Computed values

[PBEsol] 5-atom Zn cluster on TiN(111) terminated by a complete NH layer at the positions of the next N layer, most stable configuration found, no reaction with the surface (remark: the same calculation in r2SCAN+rVV10 missed its lab check; includes a change of depth between the clusters; an idealized termination): energy to split into supported clusters of 3 and 2 atoms = 1.56 eV
[r2SCAN+rVV10] α-cristobalite SiO2(101) with 4.9 single silanols per nm², band of the bend of CH bonded to two C (the 5th highest in wavenumber of 8 such; one mode per cell) at the reacting site after the step O-H* + SiPh(OMe)3 → O-SiPh(OMe)2* + MeOH, 1.6 nm² cell (remark: such values missed their lab check in r2SCAN+rVV10; the product may have lower forms): harmonic normal-mode frequency = 940 cm⁻¹, ν̃_harm with H replaced by ²H = 770 cm⁻¹